monoclinic C<sub>2</sub>Ta<sub>2</sub>Ti (space group C2/c), oxygen-on-carbon substitution (O<sub>C</sub>), 1 of 12 replaced by r2SCAN => mean density of states in a window of roughly ±0.4 eV centred on E<sub>F</sub> 0.466 states/eV per atom